At the rev-vdW-DF2 level, the band of the C-C stretch of CH2 bonded to two C (mixed with the bend of CH bonded to two C and Ir; rock of CH2 bonded to two C; the 3rd highest in wavenumber of 4 such; one mode per cell) at the reacting site after the step O-H* + Ir(EtCp)(cod) → O-Ir(cod)* + EtCpH (cod = 1,5-cyclooctadiene) on α-cristobalite SiO2(101) with 4.9 single silanols per nm² (1.6 nm² cell) (remark: the product may have lower forms) shows an average length of the stretching bonds of 1.531 Å.